Simulation summary

Calculations on polar orthorhombic (Pca21) Hf0.5Zr0.5O2 with Mg on 3.12% of the cation sites and compensating vacancies on 1.56% of the O sites (clamped to the polar phase's (111) plane at -3% biaxial strain, in its own lowest orientation, one quasi-random Zr16Hf15MgO63 cell) with DFT-LDA (remark: not checked against measurements) yield a minimum pseudocubic lattice parameter of 4.957 Å, a middle pseudocubic lattice parameter of 4.981 Å and a largest pseudocubic lattice parameter of 5.121 Å. Calculations on polar orthorhombic (Pca21) HfO2 with Al on 6.25% of the cation sites and compensating vacancies on 1.56% of the O sites (clamped to the polar phase's (111) plane at +1% biaxial strain, in its own lowest orientation, one quasi-random Hf30Al2O63 cell) with r2SCAN+rVV10 (remark: not checked against measurements) yield a minimum pseudocubic lattice parameter of 5.010 Å, a middle pseudocubic lattice parameter of 5.041 Å and a largest pseudocubic lattice parameter of 5.253 Å.